compound; system; theory; remark; log₁₀ K_bind (25 °C)
the aqueous equilibrium [Co(H2O)6]³⁺ + C5H7O2⁻ ⇌ [Co(C5H7O2)(H2O)4]²⁺ + 2 H2O; ligand, in any protonation state: acetylacetonate; DLPNO-CCSD(T)/CBS//B3LYP-D4 plus ωB97M-V/SMD solvation with no outer waters; "the same calculation in ωB97M-V/SMD missed its lab check; the method's mean absolute error on like measurements is 9.5 log units"; 33.7
reaction of [Cu(C5H7O2)(H2O)4]⁺ with C5H7O2⁻ in water yielding dissolved [Cu(C5H7O2)2(H2O)2] plus 2 H2O; ligand, in any protonation state: acetylacetonate; r2SCAN-D4/SMD//B3LYP-D4 with no outer waters; "the same calculation in ωB97M-V/SMD missed its lab check; the method's mean absolute error on like measurements is 10.1 log units"; 14.6